Task: estimate the DFT-r2SCAN result for In2PdF5 in P4/mmm (+2% biaxial (001) strain at constant perpendicular cell length).
Answer: DOS within ~0.2 eV of E_F 0.065 states/eV per atom, energy difference ΔE with respect to the unstrained lattice 0.827 meV atom⁻¹ and average in-plane stress (tensile positive) 0.851 GPa

Q: What does DFT-PBEsol give for NiCoLa2C in P4/mmm?
A: The DOS within ~0.2 eV of E_F is 0.578 states/eV per atom, the Hill-averaged shear modulus G_H is 35.95 GPa, the Young's modulus E in the Hill approximation is 96.41 GPa, the c11 is 179.5 GPa, the c12 is 60.25 GPa and the c13 is 31.21 GPa.

Q: What does rMS-RPBEl give for InZn2Sb2 in P-3m1?
A: The DOS within ~0.2 eV of E_F is 0.323 states/eV per atom.

Q: What does r2SCAN+SOC give for MgMoNbC in P-3m1 (fixed NbMoInC cell)?
A: The DOS within ~0.2 eV of E_F is 0.610 states/eV per atom.

Task: estimate the BEEF-vdW result for CuCo2CrN in P4/mmm.
Answer: DOS within ~0.2 eV of E_F 0.742 states/eV per atom, spin polarization near the Fermi level -38.30 % and largest on-site spin moment 2.028 μ_B

Q: What does DFT (LDA) give for AlMo3Nb3Zr in R3 (remark: doubtful: the average over energy may be far from the value at the Fermi level itself, and can even change the other way)?
A: The DOS within ~0.2 eV of E_F is 0.692 states/eV per atom.

Task: estimate the LAK result for ordered Hf0.2Zr0.8N in I4/mmm (-2.4% (001) biaxial strain).
Answer: DOS within ~0.2 eV of E_F 0.292 states/eV per atom

Q: What does DFT-r2SCAN give for Ni5Pt4 in I4/mmm (+0.8% (001) biaxial strain)?
A: The DOS within ~0.2 eV of E_F is 1.191 states/eV per atom, the spin polarization near the Fermi level is -70.23 % and the largest on-site spin moment is 0.927 μ_B.